WC run on Cd2WNbN4 in P-6m2, at 5 GPa finished: density of states within about 0.2 eV of the Fermi level = 0.351 states/eV per atom
vdW-DF3-opt1 run on BaSr3O8 in Fmmm, -3% uniaxial strain along [001] finished: theoretical smallest direct gap = 2.088 eV
r²SCAN run on Ga3B4N6As in #160 finished: volume = 9.4 Å³/atom
AM05 run on orthorhombic MnCoSi in Pnma, +3% biaxial strain in the (001) plane finished: magnetic moment = 1.15 μB/atom
MACE-MPA-0 (machine-learned potential) run on Y2Ni3MnGe4 in #115 finished: volume = 16.6 Å³/atom
GGA-PBEsol run on FeCo8 in #139, uniaxial strain ε = -2% along [100] finished: density of states within about 0.2 eV of the Fermi level = 1.056 states/eV per atom, spin polarisation near the Fermi level = -68.42 %, largest spin moment on one atom = 2.523 μB, uniaxial stress, positive in tension = -6.242 GPa
r²SCAN+D3(BJ) run on C2N4O4Se3 in C2/c finished: volume = 16.0 Å³/atom
GGA-PBEsol run on LaRhPdSbAs in P4/nmm, -1.5% biaxial strain in the (001) plane finished: theoretical band gap = 0.00 eV
r²SCAN run on FePt6Ag in I4/mmm finished: magnetic moment = 0.00 μB/atom
GGA-PBEsol run on Cs2NaFeBr6 in #225 (remark: not the ground state) finished: lattice constant a = 10.82 Å, density = 4.321 g/cm³, mean distance to the nearest neighbour = 2.826 Å
WC run on LiZrPdGa in P-43m (remark: doubtful: it includes the strain energy of another functional's geometry) finished: formation energy = -0.52 eV/atom
rev-vdW-DF2 run on CaS2C2O6F6 in #148 finished: theoretical smallest direct gap = 6.675 eV